DFT results

| crystal | case | functional | remark | result |
|---|---|---|---|---|
| bare TiN(100) | C atom (bonded to 3 H and Ga; one of 2 alike) of intact adsorbed GaMe3, coverage 0.86 per nm² | RPBE ΔSCF on r2SCAN+rVV10 geometries | its lab check passed, but had no case like this; the hole is probably overscreened in this small cell | C 1s core-electron binding energy (CEBE) from EF on a scale anchored to one measured line 284.60 eV |
| bare Ru(0001) surface relative to amorphous SiO2 with 4.1 OH nm⁻² | initial uptake of bis(acetylacetonato)dicarbonylruthenium with no inhibitor, p_precursor = 10 Pa | transition-state theory on optB88-vdW//r2SCAN+rVV10 (no better than guessing on published processes) | r2SCAN+rVV10 missed its lab check on sticking probabilities; first steps on ideal surfaces, not a film's selectivity; one patch of a glass that a learned potential made; the slab has a lower form; this approach missed its lab check on selectivity; uptake on Ru(0001) may be too high; uptake on SiO2 is rough | log10 uptake rate on Ru(0001) minus log10 uptake rate on SiO2 at 250 °C 9.8; log10 uptake rate on Ru(0001) minus log10 uptake rate on SiO2 at 350 °C 8.8 |
| Ru(0001) (clean surface) | reaction SiH3(NiPr2) → SiH2(NiPr2)* + H* (SiH3(NiPr2) = (diisopropylamino)silane) at a full inhibitor layer of aniline (bound by aniline → C6H6N* + ½ H2; 1.9 per nm²), less one molecule per cell,, in-plane cell area 1.57 nm², pressure of the gas 10 Pa | transition-state theory on optB88-vdW//r2SCAN+rVV10 | not checked against measurements; an upper limit; with estimated vibrations | base-10 logarithm of the reactive sticking coefficient, 250 °C 0.0 |
| Cl_O defect in a-In-Ga-Zn-O with a cation ratio of In:Ga:Zn = 1:2:1 | O site with Zn–O = 1.99 Å, In–O = 2.16, 2.23 Å and Ga–O = 2.18 Å before defect formation | HSE | a learned potential made the glass; not checked against measurements; one site in one model; includes a lasting rearrangement of the glass | E_CBM - E(1+/1-) -0.07 eV |
| dissociative electron ionisation of an isolated N2H2 molecule into N2H⁺, atomic hydrogen and 2 outgoing electrons | parent molecule: diazene | r2SCAN-D4//ωB97X-D3(BJ) | - | Eth (thermochemical, 0 K) 10.96 eV |
| HfO2 (polar orthorhombic Pca2₁) doped with Er on 6.25% of the cation sublattice and charge-balanced by vacancies on 1.56% of O sites | zero external stress, single Hf30Er2O63 SQS cell, concerted ferroelectric switching by O migration across the cation layers via Pbcm | GGA-PBEsol | the same calculation in r2SCAN+rVV10 missed its lab check; real films switch at far lower fields | forward intrinsic coercive field (maximum-slope estimate from the switching path) 19.2 MV/cm; intrinsic Ec from the steepest slope of the path (backward) 18.4 MV/cm |
| reaction Ni(iPr-amd)2* → Ni(CH3CH(CH2)NC(CH3)NCH(CH3)CH3)(iPr-amd)* + H* on Al/Ni-terminated NiAl(110) precovered with 8.5 H per nm² | 1.64 nm² cell, iPr-amd: N,N'-diisopropylacetamidinate | r2SCAN+rVV10//rev-vdW-DF2 | the same calculation in rev-vdW-DF2 missed its lab check on clean surfaces' barriers; the clean surface was searched harder than the layer; it binds differently on the clean surface | coverage-induced shift of the transition-state energy from its clean-surface value, both relative to the gas phase 1.59 eV |
| attack of H3PO4 on Si(OH)3-OAl(OH)2(H2O) (a cluster representing aluminum silicate) that breaks the Si–O bond in water | plus 3 explicit H2O, etchant conc. 1 M, proceeding associatively | LC-ωPBE-D3(BJ)/SMD//B3LYP-D4 | this method missed its lab check; includes the metal's uptake of water; the metal may hold too few waters; forms with a further bridge, which can be much lower, were left out | ΔG of the product complex vs. separated reactants (25 °C) -8.1 kJ/mol |
| wurtzite-type GaN with calcium substituted on 33.3% and niobium on 16.7% of the cation sites | fully relaxed, single Ga24Ca16Nb8N48 SQS | r2SCAN+rVV10 | - | effective coordination number of gallium 3.6; average bond length lav of Ga 1.953 Å; effective coordination number of niobium 3.9; average bond length lav of Nb 1.958 Å; effective coordination number of calcium 3.9; average bond length lav of Ca 2.299 Å |
| (Mg, Ta) co-doped rutile TiO2 with 1 Mg and 2 Ta on Ti sites in 8 formula units | lowest-energy configuration found, relaxed at zero stress, space group Imm2, ideal rutile axes a ≤ b, single domain, clamped, 0 K | DFT-LDA | the same calculation in r2SCAN+rVV10 missed its lab check; functionals disagree on how polar it is; the cell is polar, so this may be a frozen ferroelectric's response; undoped rutile TiO2 comes out much too soft | mean static dielectric constant ε0 239; static εr (E ∥ a) 288; static dielectric constant along b 288; zero-frequency relative permittivity for E ∥ c 141 |
| amorphous InGaZnO_x (In/Ga/Zn molar ratio 2/2/1) | O atom (bonded to 1 In, 2 Ga and 1 Zn at 1.88 to 2.32 Å), quenched structure 5, no defects | r2SCAN with semicore states | such values missed their lab check; a learned potential made the glass | ¹⁷O NMR quadrupolar coupling parameter C_Q 2.67 MHz |
| bare Si(001)-2×1 surface | reaction SiH3CH3(g) → SiH2CH3* + H* (dissociative adsorption; SiH2CH3 goes to the P atom and H to the Si atom) at the two atoms of one dimer (bare Si and bare P), 2.36 nm² slab cell | r2SCAN+rVV10 | - | zero-point vibrational energy (ZPVE) correction to the barrier height, measured from the adsorbed state -0.01 eV; ZPE contribution to the saddle-point energy relative to the separated reactants 0.02 eV; zero-point correction to E_ads before reaction 0.03 eV; ZPE correction to the reaction energy, separated reactants → product 0.05 eV |
| amorphous ternary oxide containing indium and zinc in a mole ratio of 1 to 1 | O atom (neighbours Zn at 2.05 Å (which has 5 O), In at 2.11 Å (4 O), In at 2.28 Å (6 O), In at 2.32 Å (4 O); 2.62 Å from the defect) at an O vacancy holding two H (charge 0; as two H on metals; the missing O was bonded to 4 In; nearest metals In at 2.1 Å, In at 2.2 Å, In at 2.2 Å, In at 2.3 Å and Zn at 3.5 Å) | r2SCAN ΔSCF | not checked against measurements; a learned potential made the glass | O 1s core-level binding energy shift relative to the O average in the defect-free film 0.03 eV |
| wurtzite Al0.75Sc0.25N containing 8.33 at.% indium relative to total cations | fully relaxed, single Al32Sc12In4N48 SQS | GGA-PBEsol | - | longitudinal wave velocity along the c axis at constant electric displacement 8.47 km/s |
| Cl-covered Si(110) | band of the Si-Cl stretch of Cl bonded to Si (one mode per cell) at the reacting site before the step SiCl2(g) + Cl* → SiCl3* (at a surface Si atom), 1.3 nm² cell | rev-vdW-DF2 | - | mean bond distance of the stretching bonds 2.062 Å |
| electron-attachment-induced cleavage of vapor-phase CoH2F into neutral CoHF and the atomic hydrogen anion | - | r2SCAN-D4//ωB97X-D3(BJ) | not checked against measurements; a ground state's spin is unsure; a species has a lower, rearranged form | Eth (thermochemical, 0 K) 0.42 eV |